Calculated properties

HfSiC2 (P3m1), +1.6% biaxial strain in the (0001) plane, other dimensions held
functional: HSE06@PBE
calculated direct band gap: 2.322 eV